Task: estimate the HSE06 result for the (100) face of Sn2Mg2GeO8 (C2/m) (10.0 Å slab).
Answer: theoretical bandgap 4.38 eV

Task: estimate the HSE12s result for CuYCaTe3 (P21/m).
Answer: theoretical bandgap 1.19 eV

Task: estimate the r²SCAN+SOC result for V_{Bi}^× in Ti4C3Bi (R-3m) (32-atom supercell, referenced to the pure elements) (remark: doubtful: it includes the strain energy of another functional's geometry).
Answer: E_f -0.28 eV

Task: estimate the HISS+SOC result for the (11-20) surface of Y3Sb2Se (P-3m1) (6.4 Å film).
Answer: theoretical bandgap 0.00 eV

Q: What does PBEsol give for Ru2BiO6 (P-31m)?
A: The B0 is 139 GPa.

Q: What does r²SCAN+D3(BJ) give for a neutral Al interstitial in InAlS3 (C2/m) (30-atom cell)?
A: The theoretical largest energy gap near the Fermi level is 0.544 eV and the theoretical E_LUMO − E_HOMO is 0.457 eV.

Task: estimate the PBEsol result for V_{Ni}^× (next to 2 Fe, 6 Ni and 4 Pt) in Ni3Pt4Fe (P4mm) (32-atom supercell, referenced to the pure elements).
Answer: E_f 1.55 eV

Task: estimate the r²SCAN+SOC result for the (010) surface of Ba2InPbP (P21/m) (7.1 Å film).
Answer: work function 3.41 eV

Task: estimate the r²SCAN+D3(BJ)-ATM result for the (001) face of GaMgAs (C2) (22.5 Å slab).
Answer: ionization potential 3.45 eV

Q: What does r²SCAN+rVV10 give for the (010) face of lithium azide (LiN3) (8.2 Å slab)?
A: The theoretical Eg^dir is 4.292 eV.

Q: What does HSE06 give for the (11-20) face of ZnK4Sb2 (R-3m) (11.9 Å slab)?
A: The theoretical Eg^dir is 1.165 eV.

Task: estimate the HSE06 result for HgPb2S3 (C2/m).
Answer: theoretical Eg^dir 1.760 eV